| Crystal | Theory | Result |
|---|---|---|
| Ru(20-23) GB with C_i at site 3 | r2SCAN (VASP, on a learned potential's structure, coarse mesh) | segregation energy per defect -0.686 eV |
| oxygen on Cu(111) at +5% strain | r2SCAN (VASP, four layers) | E_ads(O) at 1/4 ML -1.95 eV; work function change at 1/4 ML 0.97 eV; ω_⊥ of adsorbed O at θ = 1/4 ML 415 1/cm |
| wide model 1 of the a-Ti0.50Si0.50/Si interface with B_Si in plane 3 (site 1, 4 Si in the first shell) | a tunnelling model on HSE06 (our DFT code, unrelaxed) | log10(contact resistivity in ohm-cm²) -8.42 |
| Ru (11-22) grain boundary | r2SCAN | grain boundary energy 0.784 J/m²; volume expansion per unit boundary area 0.133 angstrom; specific resistance 0.4025 fΩ m² |